PBEsol+D3 run on lonsdaleite (carbon), at a pressure of 2 GPa finished: directionally averaged hole effective mass (harmonic mean) = 0.454 mₑ [observed: C (diamond, Fd-3m): hole mass = 1.1 m_e (single crystal, 1e+16 carriers per cm³, 300 K, type IIb, p-type, optical)]
PBE+D4 run on Ga4TeSe3 (P3m1), +0.75% uniaxial strain along [1-100] finished: directionally averaged hole effective mass (harmonic mean) = 0.124 mₑ
RPBE run on NaSnP (P63mc) finished: directionally averaged hole effective mass (harmonic mean) = 0.435 mₑ
PW91 run on NaCl-type calcium monoselenide finished: directionally averaged hole effective mass (harmonic mean) = 0.406 mₑ
LDA run on GaAlN2 (P3m1), +2% uniaxial strain along [0001], other dimensions held finished: directionally averaged hole effective mass (harmonic mean) = 0.596 mₑ, strain energy = 5.358 meV per atom, longitudinal stress in uniaxial tension (+) or compression (−) = 7.928 GPa
GGA-PBEsol run on monoclinic Ge2HfN4 (Pm, no. 6), biaxial ε_∥ = +4.5%, (010) plane (remark: doubtful) finished: directionally averaged hole effective mass (harmonic mean) = 1.430 mₑ, strain energy = 51.44 meV per atom
PBE+D3(BJ) run on orthorhombic Mo3WS8 (Imm2, no. 44), +5.4% [100]/[001] shear strain finished: directionally averaged hole effective mass (harmonic mean) = 0.694 mₑ, strain energy = 14.35 meV per atom, shear component of the stress tensor = 4.897 GPa
GGA-PBEsol run on cubic Na3SbS4 (sodium tetrathioantimonate) (I-43m, no. 217) finished: directionally averaged hole effective mass (harmonic mean) = 0.932 mₑ